Computed values

At the transition-state theory on optB88-vdW//r2SCAN+rVV10 (no better than guessing on published processes) level, the initial uptake of AlCl3 with no inhibitor on clean W(110) vs. a-Si$_3$N$_4$ bearing 4.3 NH$_2$/nm² and 4.3 NH/nm² (P$_{prec}$ = 10 Pa) (remark: r2SCAN+rVV10 missed its lab check on sticking probabilities; first steps on ideal surfaces, not a film's selectivity; one patch of a glass that a learned potential made; the slab has a lower form; this approach missed its lab check on selectivity; uptake on Si3N4 may be too high; uptake on W(110) may be too high) shows a log10 of the uptake rate on W(110) over that on Si3N4 (150 °C) of 0.0, a log10 of the uptake rate on W(110) over that on Si3N4 (250 °C) of 0.0 and a log10 of the uptake rate on W(110) over that on Si3N4 (350 °C) of 0.0.